{"formula": "trigonal Rb-Na compound RbNa5", "sg": "P-3m1", "xc": "DFT-LDA", "remark": "doubtful: it includes the strain energy of another functional's geometry", "energy of mixing from Rb and Na in the Im-3m structure [meV/atom]": 28.80}